First-principles data

compound  system  method  remark  ⁵⁵Mn Fermi contact parameter [MHz]  A_aniso(⁵⁵Mn) (A∥ = A_iso + 2A_aniso) [MHz]
GaN  Mn_Ga–Sc_Ga center, charge +1, spin 3/2, about Cs symmetry, nucleus: Mn with 4 N at 1.85 to 1.96 Å, part of the defect and with the most spin  PBEsol on HSE06 geometries  transition-metal guests' couplings missed their lab check; the orbital term is left out, and may be large  -85.5  26.4